With PBE+D3(BJ), we obtain for Zr2Sn3Se10 (C2/m) (remark: doubtful) a DOS within ~0.4 eV of EF of 0.233 states/eV per atom.
Calculations on Nb2WMoSe8 (Imm2) with r2SCAN+rVV10 yield a DOS within ~0.4 eV of EF of 0.402 states/eV per atom.
With DFT-LDA, we obtain for WNbSe4 (P-3m1) a DOS within ~0.4 eV of EF of 0.386 states/eV per atom.
With GGA-PBE, we obtain for Pb3FeN3 (P6_3/m) a DOS within ~0.4 eV of EF of 0.603 states/eV per atom.
Calculations on CoCrO4 (Cmcm) with GGA-PBEsol yield a DOS within ~0.4 eV of EF of 0.491 states/eV per atom, a spin polarization near the Fermi level of 24.39 % and a highest spin moment of any atom of 0.369 μ_B.
Calculations on Pt4B3 (C2/c) (same cell size and shape as Ni4B3) with r²SCAN yield a DOS within ~0.4 eV of EF of 0.204 states/eV per atom.
With DFT-LDA, we obtain for Zr2TiN3 (P2/m) a DOS within ~0.4 eV of EF of 0.378 states/eV per atom.
With r²SCAN, we obtain for Hf2WMoSi8 (Cmm2) a DOS within ~0.4 eV of EF of 0.346 states/eV per atom.
Calculations on Ga7N3As3Bi (R3m) with DFT-LDA yield a DOS within ~0.4 eV of EF of 0.183 states/eV per atom.
Calculations on TaWMo2Si8 (Cmm2) (at 6 gigapascals) with r2SCAN+rVV10 yield a DOS within ~0.4 eV of EF of 0.218 states/eV per atom.
Calculations on Sc3NiSi3 (C2/m) (-3% (001) biaxial strain) with BLYP yield a DOS within ~0.4 eV of EF of 0.623 states/eV per atom, a strain energy Es of 21.43 meV/atom and an average in-plane stress (σxx + σyy)/2 (tensile > 0) of -6.747 GPa.
When unstrained CrSb2 (marcasite/loellingite type, Pnnm) is measured, the ordered moment is 1.94 μB (for Cr, 4 K, neutron diffraction). Calculations on CrSb2 (Pnn2) (-1.2% [010] uniaxial strain) with GGA-PBE yield a DOS within ~0.4 eV of EF of 0.296 states/eV per atom and a highest spin moment of any atom of 3.098 μ_B.
Calculations on Hf6CN5 (C2/m) with r²SCAN yield a DOS within ~0.4 eV of EF of 0.249 states/eV per atom.
Calculations on NbTi3O8 (C2/m) (+1.5% (001) biaxial strain) with revPBE (remark: doubtful) yield a DOS within ~0.4 eV of EF of 0.376 states/eV per atom and a spin polarization near the Fermi level of 14.95 %.
Calculations on Sn2Ta4C3Ge3 (P3m1) with rev-vdW-DF2 yield a DOS within ~0.4 eV of EF of 0.582 states/eV per atom.
Calculations on HfMo2N3 (C2/m) (ordered, space group C2/m, 33% unlike pairs) with WC yield a DOS within ~0.4 eV of EF of 0.370 states/eV per atom.